Calculated properties

BeZn3Te4 (I-42m, No. 121), +2% biaxial strain in the (001) plane by WC -> strain energy per atom 4.337 meV atom⁻¹, mean in-plane stress σ∥ (positive = tensile) 1.409 GPa
RbTcF6 (Fm-3m, No. 225), +2% biaxial strain in the (110) plane by GGA-PBEsol -> strain energy per atom 1.082 meV atom⁻¹, mean in-plane stress σ∥ (positive = tensile) 0.307 GPa
RbMgH2F (P4/mmm, No. 123), +0.75% uniaxial strain along [110] by PET-OMAD-S (machine-learned potential) -> strain energy per atom 0.195 meV atom⁻¹, σ_uniaxial (tensile > 0) 0.599 GPa
Cs2CaCd2Se4 (C2/m), -3% biaxial strain in the (010) plane by GGA-PBEsol -> strain energy per atom 8.512 meV atom⁻¹, mean in-plane stress σ∥ (positive = tensile) -1.503 GPa
BaPtBiO6 (P312, No. 149), +0.5% uniaxial strain along [11-20] by MACE-MPA-0 (machine-learned potential) -> strain energy per atom 0.106 meV atom⁻¹, σ_uniaxial (tensile > 0) 0.400 GPa
rhombohedral BN, +1.5% biaxial strain in the (0001) plane by r2SCAN+rVV10 -> strain energy per atom 13.15 meV atom⁻¹, mean in-plane stress σ∥ (positive = tensile) 15.92 GPa
NbP2 (C2/m), +3.6% uniaxial strain along [010], other dimensions held by r²SCAN -> strain energy per atom 16.49 meV atom⁻¹, σ_uniaxial (tensile > 0) 8.625 GPa
Sn4SiGe5 (Imm2, No. 44), -3% biaxial strain in the (010) plane, other dimensions held by GFN1-xTB (tight binding) -> strain energy per atom 22.91 meV atom⁻¹, mean in-plane stress σ∥ (positive = tensile) -4.815 GPa